v2-sregTM predicts that Hf5CoZn4 (1 1 0) (P4/mmm, #123) (thickness t = 9.1 Å) has a WF of 4.4 eV.

r2SCAN meta-GGA predicts that a slab model of the (110) surface of LaYRuCu (thickness ~7 Å, Ni replacing the outermost Cu atoms) has a WF of 3.2 eV.

r2SCAN meta-GGA gives PtTe5 (1 0 0) (Cmmm, #65) (thickness t = 6.2 Å) (remark: doubtful) a WF of 5.0 eV.

HISS gives ScHfIr2 (1 1 0) (P4/mmm, #123) (thickness t = 4.4 Å) a WF of 4.0 eV.

DFT (PBEsol) gives Hf5Fe4Zn (1 1 0) (P4/mmm, #123) (thickness t = 8.8 Å) a WF of 4.3 eV.

HISS+SOC predicts that Zr2ZnN (11-20) (R-3m, #166) (thickness t = 4.9 Å) has a WF of 3.6 eV.

r2SCAN meta-GGA gives V2MoMn (1 1 0) (F-43m, #216) (thickness t = 10.4 Å) a WF of 4.7 eV.

AM05 gives the (110) surface of TiMnRhCo (F-43m) (4.2 Å film) a WF of 4.1 eV.

DFT (PBEsol) gives a slab model of the (101) surface of Ti3TaMn2 (film thickness ~11 Å, plane indexed on the ordered lattice, Re replacing the outermost Mn atoms) a WF of 4.1 eV.

r2SCAN+rVV10 predicts that TiNb2Cu (1 1 0) (P4mm, #99) (thickness t = 9.2 Å) has a WF of 4.5 eV.

DFT (PBEsol) predicts that AuAgSb (1 1 0) (F-43m, #216) (thickness t = 18.2 Å) has a WF of 4.7 eV.

BEEF-vdW gives Pd5Ni (1 1 0) (P4/mmm, #123) (thickness t = 5.8 Å) a WF of 5.2 eV.